Calculated properties

| Formula | Method | Singlet energy relative to the triplet [eV] |
|---|---|---|
| NV⁻ defect in 3C-SiC with germanium as the cap atom and an isotopic composition of 1.3% carbon-13 and 3.3% silicon-29 | r²SCAN broken-symmetry total energies | 0.18 |